DFT results

crystal & symmetry & case & method & remark & result \\
\hline
C diffusion along the Σ7 (321)[-111] symmetric tilt grain boundary in bcc Mo & - & - & PBEsol & the same calculation in r2SCAN missed its lab check & segregation energy from its most stable site in bulk Mo (negative if bound) -1.84 eV \\
diamond cubic Si & Fd-3m & Sn on Si's site next to Te on Si's site, in its lowest form at each charge & HSE06 & - & transition level above the valence band top at a hydrostatic volume change of -1.5% (+1/0) 1.008 eV; transition level above the valence band top at a hydrostatic volume change of +1.5% (+1/0) 1.046 eV; transition level above the valence band top at -2% biaxial strain in the (001) plane in the most favourable orientation (+1/0) 0.864 eV; transition level above the valence band top at -1% strain under uniaxial stress along [110] in the most favourable orientation (+1/0) 0.932 eV; transition level above the valence band top at +1% strain under uniaxial stress along [110] in the most favourable orientation (+1/0) 0.972 eV \\
amorphous In-Zn oxide (In:Zn = 2:1) & - & O atom (bonded to 3 In and 2 Zn; to 3 In and 1 Zn without the defect; 2.79 Å from the defect) at an O vacancy holding one H (charge +1; as H on metal; the missing O was bonded to 2 In and 2 Zn; nearest metals Zn at 2.2 Å, Zn at 2.3 Å, In at 2.3 Å, In at 2.6 Å and In at 3.0 Å) & r2SCAN & such values missed their lab check; a learned potential made the glass & quadrupole coupling C_Q of ¹⁷O -1.36 MHz; field-gradient asymmetry η 0.63 \\
the gas-phase protolysis CrO2Cl2 + HN(CH3)2 → CrO2(N(CH3)2)Cl + HCl & - & - & transition-state theory with Eckart tunneling on ωB97M-V//ωB97X-D3(BJ) & this method missed its lab check on rates & log10 of the rate constant in cm³ molecule⁻¹ s⁻¹ (100 °C, high-pressure limit) -19.1; log10 of the rate constant in cm³ molecule⁻¹ s⁻¹ (200 °C, high-pressure limit) -18.1; log10 of the rate constant in cm³ molecule⁻¹ s⁻¹ (300 °C, high-pressure limit) -17.5; log10 of the rate constant in cm³ molecule⁻¹ s⁻¹ (400 °C, high-pressure limit) -17.0 \\
Sn-doped GaSb (F-43m, 2.7×10²⁰ cm⁻³, 1.56% of Ga sites substituted) & - & periodic array of neutral dopants, at the undoped r2SCAN+rVV10 lattice, no spin-orbit coupling & LAK on r2SCAN geometries & not checked against measurements & energy of the conduction valley at L relative to the band edge (undoped host) 0.129 eV; change on doping in the energy of the conduction valley at L relative to the band edge 0.014 eV; energy of the conduction valley at 0.81 of the way from Γ to X relative to the band edge (undoped host) 0.464 eV; change on doping in the energy of the conduction valley at 0.81 of the way from Γ to X relative to the band edge -0.002 eV \\
antipolar Pbca phase of HfO$_2$ with 12.5% of the cations replaced by Gd, another 6.25% by Si and 3.12% of the O atoms removed for charge compensation & - & stress-free, one quasi-random Hf26Gd4Si2O62 cell & r2SCAN & not checked against measurements; the polar phase is strongly distorted & energy relative to the polar Pca21 phase 9.0 meV per formula unit \\
SiO$_2$ on the polar planes of GaN & - & N vacancy (charge +3; 3.9 Å into the GaN from the interface at the Ga face (0001) of GaN; nearest its centre are Ga at 2.4 Å, Ga at 2.4 Å and Ga at 2.5 Å) in a stack & PBEsol on HSE06 geometries & atoms' shifts narrowly missed their lab check; one small model of the interface; an unsure alignment & initial-state N 1s binding-energy shift caused by the defect (mean over 4 atoms 3.2 Å from the defect's centre, the 2nd highest in value of 3 sorts there) 1.32 eV; initial-state N 1s binding-energy shift caused by the defect (one atom 3.2 Å from the defect's centre, the highest in value of 3 sorts there) 1.45 eV; initial-state Ga 2p binding-energy shift caused by the defect (one atom 3.2 Å from the defect's centre) 1.37 eV; initial-state N 1s binding-energy shift caused by the defect (mean over 2 atoms 3.3 Å from the defect's centre) 1.20 eV; initial-state N 1s binding-energy shift caused by the defect (one atom 3.4 Å from the defect's centre) 1.40 eV \\
rutile TiO2 & P42/mnm & Ir on Ti's site, charge +2, spin 3/2, about D2h symmetry, nucleus: O with 3 Ti at 1.93 to 2.00 Å, 4.56 Å from the atom with the most spin, mean of 8 alike & HSE06 & - & principal ¹⁷O hyperfine value (smallest in size) 0.14 MHz; principal ¹⁷O hyperfine value (middle in size) 0.22 MHz; principal ¹⁷O hyperfine value (largest in size) -0.91 MHz; core-polarization part of the isotropic ¹⁷O hyperfine coupling 0.24 MHz \\
sinoite (disilicon dinitride oxide) & - & defect pair of a H interstitial defect and antisite N on the O sublattice ($\mathrm{H_{i}}$–$\mathrm{N_{O}}$), in its lowest form at each charge & DD-r2SCAN & not checked against measurements & transition level above valence band (+1/0) 0.84 eV; pressure coefficient of the transition level's height above the valence band (+1/0) 9 meV/GPa; pressure coefficient of the transition level's depth below the conduction band (+1/0) 55 meV/GPa \\
cubic yttrium sesquioxide & - & defect pair of the O vacancy and substitutional Al on the Y site ($\mathrm{V_{O}}$–$\mathrm{Al_{Y}}$), charge +1, spin 1/2, on the Y site with 6 O at a mean 2.28 Å, about C1 symmetry, nucleus: Y with 5 O at 2.20 to 2.39 Å, 4.04 Å from the atom with the most spin & r2SCAN on HSE06 geometries & hardly checked against measurements for such a metal; the orbital term is left out, and may be large; the isotropic part lacks core polarization & isotropic ⁸⁹Y hyperfine coupling a -67.4 MHz; axial ⁸⁹Y hyperfine coupling b (A∥ = a + 2b) -6.10 MHz \\
added Ni atom in a-HfAl$_2$O$_5$ & - & charge +2, mean over cells & DD-PBE0 on r2SCAN geometries & not checked against measurements; a learned potential made the glass; a lower path may be missing & barrier to migrate 10 Å from its lowest site 2.40 eV \\
gallium mononitride (GaN) & - & Ir interstitial defect ($\mathrm{Ir_{i}}$), charge +2, spin 1/2, about Cs symmetry, nucleus: N with 1 Ir at 1.74 Å and 2 Ga at 1.90 to 2.12 Å, 1.74 Å from the atom with the most spin & r2SCAN on HSE06 geometries & this charge is never the stable one & net spin on the atom (in its Voronoi cell) 0.307 electrons \\
first intermediate of aqueous Si-N bond cleavage by H2O, assisted by NH3, in Si(OH)3-NHSi(OH)3 (silicon nitride cluster model) & - & 3 further explicit waters, etchant at 1 mol/L, associative path; at this point: adduct & B3LYP-D4/C-PCM & - & Si-N distance (bond to the leaving group) 1.755 Å \\
W & Pm-3n & Re migration by the vacancy mechanism, on W's site, paired with a vacancy of W & RPBE on r2SCAN geometries & not checked against measurements & migration barrier (along [100]) 3.00 eV; upper bound on the migration barrier (in all three dimensions) 3.21 eV; top of the highest hop in which the guest moves (above the lowest guest-vacancy pair) 2.96 eV; solute-vacancy binding energy (positive if they attract) 0.08 eV \\
Pbca-phase Hf$_{0.5}$Zr$_{0.5}$O$_2$:Sr (Sr on 3.12% of cation sites) with compensating vacancies on 1.56% and further uncompensated vacancies on 1.56% of O sites & - & stress-free, one quasi-random Zr16Hf15SrO62 cell & r2SCAN+rVV10 & not checked against measurements & shortest edge of the pseudocubic cell 5.019 Å; middle edge of the pseudocubic cell 5.092 Å; longest edge of the pseudocubic cell 5.254 Å \\
indium gallium zinc oxide (InGaZnO$_4$) & P2/m, no. 10 & defect pair of the Ga vacancy and antisite Zn on the Ga sublattice ($\mathrm{V_{Ga}}$–$\mathrm{Zn_{Ga}}$), with its cations ordered, net spin 0 μB at charge -2 and 1 μB at charge -3, in a metastable form at charge -2 & HISS & one charge is never the lowest (negative U); may be a broken-symmetry spin state; a lower electronic state was found; the pair isn't bound at some charges; such values missed their lab check & relaxation energy (charge -2, from the geometry of charge -3) 1.19 eV; Huang Rhys factor (charge -2, from the geometry of charge -3) 42; effective phonon energy (charge -2, along the -2/-3 configuration coordinate) 24 meV; relaxation energy (charge -3, from the geometry of charge -2) 1.46 eV; Huang Rhys factor (charge -3, from the geometry of charge -2) 54; effective phonon energy (charge -3, along the -2/-3 configuration coordinate) 24 meV \\
bare Pt(111) & - & C atom (bonded to 2 H and C, and to Pt of the surface; one of 2 alike) of intact adsorbed C2H4, coverage 0.94 per nm² & PBEsol ΔSCF on r2SCAN+rVV10 geometries & not checked against measurements & core-level C 1s binding-energy shift (relative to C bonded to 2 H and C in gaseous C2H4, after adding the adsorbate-free surface's work function) -1.69 eV \\
elemental rhodium (Rh) & Fm-3m, no. 225 & cleavage fracture on a (111) plane decorated with S_Rh substitutional defects, 4.0 S per nm² or 1 per 4 primitive cells of the plane, neutral cell, cut between atomic planes 2.19 Å apart, with S on the relaxed surface after cleaving & r2SCAN & r2SCAN probably overstates the clean faces' magnetism & work function (of the face with S) 4.8 eV \\
V_O at the 180° (010) DW in polar o-phase HfO$_2$ (Pca2_1) & - & with the tetragonal pattern kept and the polar layers in register, at -2% biaxial strain across the polar axis, charge +2, defect at (0.25, 0.75, 0.25) of the non-polar parent's cell, 3-fold O site, one defect per 52 Å² of wall & LDA on r2SCAN+rVV10 geometries & not checked against measurements; the two domains differ here, though by symmetry they shouldn't; the periodic cell distorts the wall's potential step; uncorrected for its images' field, which can attract the wall & size of its energy difference between the two domains 0.090 eV \\
bulk MgF$_2$ crystal & P42/mnm & etch reaction MgF2(s) + 2 CH3CN(g) → MgF2(CH3CN)2(g) & RPBE//r2SCAN+rVV10 & only r2SCAN+rVV10 has a lab check's verdict & overall reaction energy per atom removed 1.65 eV \\
AlN(0001) with 0.75 F per top-layer Al atom & - & surface Al atom (bonded to 3 N; 1.8 Å below the adsorbate-free surface's top heavy atom; one of 2 alike) beside intact adsorbed aniline, coverage 1.00 per nm² & HSE06 ΔSCF on r2SCAN+rVV10 geometries & its lab check passed, but had no case like this; the slab has an unscreened polarization field; the slab's own field lowers the top's lines by roughly 0.55 eV against the substrate's; a bond of the surface opens & core-level Al 2p3/2 binding-energy shift (relative to the substrate's own line) 0.60 eV \\
acetic acid adsorbed on α-quartz SiO2(10-10) with 7.6 vicinal silanols per nm² & - & coverage 0.76 per nm², intact & r2SCAN+rVV10 & - & net Bader charge on the adsorbate 0.01 e; vacuum level shift on adsorption -0.44 eV \\
NH$_3$-assisted hydrolysis of the Si–N bond in the silicon nitride cluster model Si(NH$_2$)(OH)$_2$-NHSiH$_3$ in aqueous solution & - & 3 further explicit waters, etchant at 1 mol/L, associative path & r2SCAN-D4/SMD//B3LYP-D4 & this method missed its lab check; in ωB97M-V/SMD it lies below a neighboring minimum, so is no barrier from that side & Gibbs energy of the second transition state relative to the separated reactants (H transfer, 25 °C) -0.9 kJ/mol; Gibbs energy of the fifth transition state relative to the separated reactants (Si-N breaks, 25 °C) 9.2 kJ/mol \\
amorphous gallium zinc oxide with an atomic Ga:Zn ratio of 1:5 & - & Zn atom (bonded to 4 O; 3.61 Å from the defect) at an O vacancy (charge 0; the missing O was bonded to 1 Ga and 2 Zn; nearest metals Ga at 1.5 Å, Zn at 1.5 Å, Zn at 2.2 Å, Zn at 3.2 Å and Zn at 3.6 Å) & LAK on r2SCAN geometries & such values missed their lab check; a learned potential made the glass & quadrupole coupling C_Q of ⁶⁷Zn -27.1 MHz \\
zirconium(IV) carbide (ZrC) & Fm-3m, no. 225 & substitutional Sb on the C site ($\mathrm{Sb_{C}}$), rich limits set by the pure elements or spontaneous vacancies, ignoring other compounds & PBEsol on r2SCAN geometries & not checked against measurements & solution energy (Zr-rich, Sb from bulk Sb) 3.97 eV; solution energy (C-rich, Sb from bulk Sb) 4.94 eV \\
Co(0001) (clean) & - & band of the antisymmetric Co-O stretch of O bonded to three Co (2 modes per cell) at the reacting site after the step MoO2Cl2 → MoOCl2* + O*, 0.8 nm² cell & PBEsol & not checked against measurements; the product may have lower forms & infrared intensity (per cell, field normal to the surface) 0.0 km/mol \\
Re & P63/mmc & free-standing 0.42 nm thick (10-11) film, 4 atomic layers, both faces Re-terminated and cut 0.35 Å above the next layer, 300 K, current along [11-2-3] & PBEsol on rescaled r2SCAN geometries & not checked against measurements & ballistic conductance per width (Fermi level shifted by -0.2 eV) 6.73 G₀/nm; ballistic conductance per width (Fermi level shifted by -0.1 eV) 6.58 G₀/nm; ballistic conductance per width (Fermi level shifted by +0.1 eV) 5.79 G₀/nm; ballistic conductance per width (Fermi level shifted by +0.2 eV) 6.52 G₀/nm \\
theta-Al2O3 & C2/m & Ga on Al's site next to Mg on Al's site, charge +1, spin 1, on the Al site with 4 O at a mean 1.77 Å and the Al site with 6 O at a mean 1.93 Å, about C1 symmetry, nucleus: Ga with 4 O at 1.81 to 1.85 Å, part of the defect, 4.24 Å from the atom with the most spin & HSE06 & - & quadrupole coupling eQVzz/h of ⁶⁹Ga 17.6 MHz; field-gradient asymmetry η 0.79; net spin on the atom (in its Voronoi cell) 0.000 electrons \\
hydroxylated monoclinic ZrO2(-111), with 4.5 bridging OH per nm² & - & N atom (bonded to 2 H and N, and to Zr of the surface) of intact adsorbed N2H4, coverage 0.75 per nm² & PBEsol ΔSCF on r2SCAN+rVV10 geometries & its lab check passed, but had no case like this & core-level N 1s binding energy (from the vacuum level of the adsorbate-free surface, calibrated to one measured line) 405.48 eV \\
cleavage of adsorbed Si$_2$H$_6$ into 2 surface-bound SiH$_3$ fragments on the (0001) surface of ruthenium already carrying 1.9 acetylacetonate groups per square nanometer & - & 1.59 nm² cell, acac: acetylacetonate & harmonic transition-state theory on r2SCAN+rVV10//rev-vdW-DF2 & the same calculation in rev-vdW-DF2 missed its lab check on clean surfaces' barriers; the barrier may be too high, as the path starts above the reactants' lowest state; an earlier saddle may be higher & log10 of the reaction probability per collision from the gas (300 °C, if the layer doesn't block it) 0.0 \\
SiH$_2$(OH)-SiH$_3$ silicon model cluster with its Si-Si bond oxidized by CH3C(O)OOH + HF in aqueous solution & - & 3 further explicit waters, etchant at 1 mol/L, its parts already together, multistep oxidation & LC-ωPBE-D3(BJ)/SMD//B3LYP-D4 & this method missed its lab check; the change with temperature is unreliable & log10 of the Eyring rate per bond in s⁻¹ (80 °C, 1 mol/L of preassociated etchant) -3.4 \\
fluorinated wurtzite ZnO(10-10), with 11.9 F per nm² & - & ligand transfer F* + HCl → Cl* + HF, which hands Cl to a top Zn atom (originally bonded to 4 F and 1 O), 1.34 nm² cell & r2SCAN+rVV10 & not checked against measurements; the surface is metastable, as it has a lower form & energy of the most strongly bound state found (relative to the separated reactants) -1.11 eV; reaction energy (from the most strongly bound state found to the separated products) 0.58 eV \\